Simulation summary

Q: What does r²SCAN give for In₂ScBN₄ [C2/m, no. 12]?
A: The electron effective mass is 0.14 m_e.

Q: What does GFN1-xTB (tight binding) give for Al₂AuInP₄ [Pmm2, no. 25] (ε_[010] = -2.4%, uniaxial)?
A: The energy relative to the unstrained cell is 2.017 meV/atom and the uniaxial stress, positive in tension is -1.254 GPa.

Q: What does GGA-PBEsol give for C15 Pd₂Sr [Fd3̄m, no. 227] (constrained to the SrRh₂ lattice)?
A: The density of states within about 0.2 eV of the Fermi level is 0.482 states/eV per atom.

Q: What does PBE+D3(BJ) give for GaAgCl₄ [C2/m, no. 12]?
A: The hole mass (harmonic mean over directions) is 1.496 m_e.